Calculated properties

LDA on rescaled PBEsol geometries run on cubic platinum [No. 225], [010] step on the (100) surface, 1 ML high, unreconstructed (remark: not checked against measurements; fitted to a few narrow terraces) finished: step-step repulsion coefficient A (in an energy per length of A/w² for terraces of width w) = 517 meV Å